DFT results

Task: estimate the RPBE result for a single Pt adatom on a bilayer of Ru adopting the in-plane lattice of Pt(111) (remark: not checked against measurements; the added element's arrangement is assumed).
Answer: hopping diffusion barrier in the easiest direction 0.382 eV

Q: What does RPBE on rescaled r²SCAN geometries give for a free-standing 2.99 nm thick (0001) film of Ru [P63/mmc] (14 atomic layers, with 7.9 O atoms/nm² adsorbed in an ordered layer on the top face, 300 K, current along [11-20]) (remark: not checked against measurements; a slightly lower magnetic state may exist)?
A: The ballistic conductance per width is 49.4 G₀/nm, the ballistic conductance per cross-sectional area is 1.27 ×10¹⁵ S/m², the ratio to the bulk's ballistic conductance per area is 0.885, the ratio to the bulk's conductivity (at the same constant relaxation time) is 0.682 and the ratio to the clean film's ballistic conductance (along the same crystal direction) is 0.858.

Q: What does rev-vdW-DF2//r²SCAN+rVV10 give for the reaction O-[C3H9Si]* + Mo(NMe2)4 → O-Mo(NMe2)3* + [C3H9Si]NMe2 (Mo(NMe2)4 = tetrakis(dimethylamido)molybdenum) at a full inhibitor layer of (dimethylamino)trimethylsilane (bound by SiMe3(NMe2) + H* → SiC3H9* + C2H7N; 2.7 per nm²), less one molecule per cell, on amorphous Al2O3 with 7.2 OH/nm² (surface cell area 1.11 nm²) (remark: not checked against measurements; one patch of a glass that a learned potential made; the separated products may be too high; the slab has a lower form)?
A: The reaction energy (from the separated reactants to the separated products) is 0.24 eV.

Task: estimate the DFT-HSE06 result for amorphous In2O3 with one O atom replaced by N (replacing O that was bonded to In at 2.09, 2.14, 2.21 and 2.27 Å, Fermi energy at the conduction band edge, with respect to ½N2 and ½O2) (remark: a learned potential made the glass; not checked against measurements, and a related check on crystals missed; one site in one model).
Answer: formation energy (charge +1) 5.10 eV and formation energy (charge -1) 4.47 eV

Q: What does ωB97M-V without VV10//ωB97X-D3(BJ) give for gaseous RuHF (name: fluorohydridoruthenium) (remark: not checked against measurements; a ground state's spin is unsure)?
A: The mean static electronic polarizability is 5.68 Å³.

Task: estimate the PBEsol + Boltzmann transport result for B19 MoRh (remark: the same calculation in r2SCAN missed its lab check; the lattice has imaginary phonons at 295 K in one or more functionals).
Answer: phonon-limited resistivity at 673 K (along a) 27.3 μΩ cm, phonon-limited resistivity at 673 K (along b) 23.0 μΩ cm, phonon-limited resistivity at 673 K (along c) 27.1 μΩ cm and phonon-limited resistivity at 673 K (averaged over directions) 25.6 μΩ cm

Task: estimate the r²SCAN+rVV10 result for a short-circuited Mo(110)/wurtzite Al0.67Sc0.33N(0001)/Mo(110) capacitor (6 cation planes thick, ordered alloy with zigzag chains of the rarer cation, bcc Mo strained to fit the film, abrupt single-domain model, at the interface that the polarization points away from) (remark: not checked against measurements).
Answer: areal density of contacts from the film's Sc to the electrode's Mo 15.7 per nm², shortest length of contacts from the film's Sc to the electrode's Mo 2.74 Å and mean length of contacts from the film's Sc to the electrode's Mo 3.28 Å

Q: What does DFT-PBEsol give for interstitial O segregated to the B20 CoSi(001)/TiN(111) interface with N termination of the TiN (one impurity atom per 1.15 nm², near-coincidence match of 6:15 surface cells, in-plane rotation 0°, misfit accommodated by straining TiN 1.5% and -2.4%) (remark: the same calculation in r2SCAN missed its lab check; an idealized interface, with no sites tried inside the TiN; the interface was relaxed in a higher electronic state)?
A: The Rice-Wang change in the work of separation per solute atom (negative if embrittling) (solute on the CoSi fracture surface) is -1.05 eV.

Task: estimate the r²SCAN+rVV10 result for butanethiol adsorbed on (101) surface of α-cristobalite SiO2 at a coverage of 4.9 NH2 nm⁻² (surface cell area 1.63 nm²) (remark: the slab has a lower form; the surface is metastable, as it has a lower form).
Answer: change in the cell's dipole moment on adsorption (positive if its positive end points outward) -0.20 e Å, zero-point correction to the adsorption energy 0.04 eV and harmonic entropy of adsorption (250 °C, 1 bar) -171 J/(mol K)

Q: What does r²SCAN + Kubo-Greenwood on PBEsol geometries give for randomly distributed substitutional Pt on Al sites in PtAl [P213] (c = 6.2/100 per lattice site, or 12% relative to Al sites only, static ions, directional average) (remark: not checked against measurements; the host has few or slow carriers, so it may be off severalfold; spin-orbit coupling, which is left out, would probably raise it)?
A: The residual resistivity is 100 μΩ cm and the residual resistivity per defect concentration is 16 μΩ cm per % of sites.

Q: What does scalar-relativistic PBE0 give for a single gas-phase pair of neutral H and Ca atoms (lowest electronic state found, relative to the separated-atom limit) (remark: not checked against measurements)?
A: The interaction energy (0.25 Å apart) is 351.3 eV, the interaction energy (0.3 Å apart) is 247.7 eV, the interaction energy (0.35 Å apart) is 178.4 eV, the interaction energy (0.4 Å apart) is 130.2 eV, the interaction energy (0.45 Å apart) is 96.30 eV and the interaction energy (0.5 Å apart) is 72.18 eV.

Task: estimate the HSE06 on r²SCAN geometries result for InAs (F-43m) at 6.25% Se occupancy of the As site (1.1×10²¹ Se atoms per cm³) (periodic doping, neutral charge state, lattice vectors held at pristine r2SCAN+rVV10 values, SOC off) (remark: this method missed its lab check).
Answer: calculated change in the band gap on doping (between the host-like band edges) -0.049 eV